DFT results

- CaAlGa3O7 (P1, #1): B1WC computed band-gap energy 4.5 eV